Within PBE, B-site Si in calcite-type gallium orthoborate in R-3c, No. 167 (1 in 8) is found to have a calculated largest eigenvalue gap in the neighborhood of the Fermi level of 3.447 eV and a calculated HOMO-LUMO energy gap ΔEHL of 0.000 eV.